1. methylated amorphous SiO2 (a model of SiOCH), with 2.8 Si-CH3 and 1.4 OH per nm², carrying the product of O-H* + MoOCl4 → O-MoOCl3* + HCl, H2 adsorbed, 1.45 nm² cell, gas at 10 Pa: transition-state theory on r2SCAN+rVV10 (remark: not checked against measurements; one patch of a glass that a learned potential made; the reference surface relaxed to a lower form; the slab may have a lower form) log10 of the equilibrium fractional coverage by the intact molecule, ignoring reactions (250 °C) -7.4
2. a-Si3N4 surface bearing 4.3 NH2 groups and 4.3 NH groups per nm², (benzene)(1,3-cyclohexadiene)ruthenium adsorbed on a full inhibitor layer of acetic acid (bound by AcOH + NH2* → C2H3O2* + NH3; 4.3 per nm²), lateral cell area 1.16 nm², under 10 Pa of gas: transition-state theory on HSE06-D3(BJ)//r2SCAN+rVV10 (remark: not checked against measurements; one patch of a glass that a learned potential made; the slab has a lower form; with estimated vibrations) log10 of the equilibrium fractional coverage by the intact molecule, ignoring reactions (250 °C) -6.7